Calculations on Ba2AlTaO6 (space group Fm-3m) with r2SCAN+rVV10 yield an average volume per atom of 12.6 Å³/atom. Calculations on Ti4Si3C (space group Pm-3m) with LDA (VWN) yield a mean density of states in a window of roughly ±0.4 eV centred on E_F of 0.339 states/eV per atom. Calculations on Cu₂Si (space group Fm3̄m) with LDA yield a ΔE_f of 0.04 eV atom⁻¹. With r2SCAN+SOC, we obtain for FrRbAg₂Te₂ (space group P3̄m1) a directionally averaged hole effective mass (harmonic mean) of 0.144 m_0.